Computed values

formula	symmetry	system	method	remark	cleavage energy Ecl [J m⁻²]
Nb3S4	P-3m1, no. 164	isolated sheet, number of layers: 2	r2SCAN+D3(BJ)	-	0.5
BiGaSnTe	R3m, no. 160	isolated sheet, number of layers: 2	LDA	-	0.3
BiSbTe3	P2_1/m, no. 11	isolated sheet, thickness 1 layer	LDA	-	0.3
WMoSSe3	P2/m, no. 10	isolated sheet, number of layers: 2	rVV10	-	0.5
Sn2TeSe6	C2/m, no. 12	isolated sheet, thickness 1 layer	rVV10	-	0.4
CdClI	P21/m	sheet, 1 layer	HSE06+D3	-	0.1
HfTa2SnSe8	P2/m, no. 10	isolated sheet, number of layers: 2	r2SCAN+rVV10	-	0.3
Mn2Ga2Se5	P-3m1	sheet, 2 layers	r2SCAN+rVV10	not the ground state	0.3